DFT results

Formula	Case	Theory	Remark	Quadrupole coupling C_Q of ¹⁷O [MHz]	Field-gradient asymmetry η
InGaZnO4 (amorphous, low density, 5.24 g/cm³)	O atom (bonded to 1 In, 1 Ga and 1 Zn; 3.96 Å from the defect) at an O vacancy holding one H (charge +1; as H on metal; the missing O was bonded to 1 In, 1 Ga and 1 Zn; nearest metals Zn at 1.8 Å, In at 2.0 Å, Ga at 2.8 Å, Zn at 3.0 Å and Zn at 3.3 Å)	r²SCAN	such values missed their lab check; a learned potential made the glass; the structure isn't a minimum in HSE06	3.80	0.71